formula	space group	system	functional	result
Ti4ZnN2	R-3m	partner: Cu(111)	r2SCAN+rVV10	W<sub>ad</sub> on Cu(111) (r²SCAN+rVV10) 4.17 J/m^2
ordered Ni<sub>3</sub>Sn<sub>0.5</sub>Si<sub>0.5</sub>	P4/mmm, #123	-	r2SCAN+rVV10	W<sub>ad</sub> on Cu(111) (r²SCAN+rVV10) 3.65 J/m^2; interface energy with Cu(111) (r2SCAN+rVV10) 0.28 J/m^2; ratio of work of adhesion to work of cohesion for the interface with Cu(111) (DFT, r2SCAN+rVV10) 0.981
Ti<sub>2</sub>Ni<sub>2</sub>Si<sub>3</sub>	Cmcm, #63	partner: Cu(111), face: (0 1 0)	r2SCAN+rVV10	W<sub>ad</sub> on Cu(111) (r²SCAN+rVV10) 3.09 J/m^2
Sc3Ga4	Immm	-	r2SCAN+rVV10	W<sub>ad</sub> on Cu(111) (r²SCAN+rVV10) 2.49 J/m^2; interface energy with Cu(111) (r2SCAN+rVV10) 0.71 J/m^2; ratio of work of adhesion to work of cohesion for the interface with Cu(111) (DFT, r2SCAN+rVV10) 0.67
YNiOs	Imma	partner: Cu(111), face: (1 0 1)	r2SCAN+rVV10	W<sub>ad</sub> on Cu(111) (r²SCAN+rVV10) 3.97 J/m^2
rocksalt scandium monocarbide	Fm-3m, #225	partner: Cu(111), face: (0 0 1)	r2SCAN+rVV10	W<sub>ad</sub> on Cu(111) (r²SCAN+rVV10) 3.23 J/m^2; ratio of work of adhesion to work of cohesion for the interface with Cu(111) (DFT, r2SCAN+rVV10) 0.867; interface energy with Cu(111) (r2SCAN+rVV10) 0.26 J/m^2
TiTaSi	Fmmm, #69	partner: Cu(111), face: (1 0 0)	r2SCAN+rVV10	W<sub>ad</sub> on Cu(111) (r²SCAN+rVV10) 4.03 J/m^2; ratio of work of adhesion to work of cohesion for the interface with Cu(111) (DFT, r2SCAN+rVV10) 1.081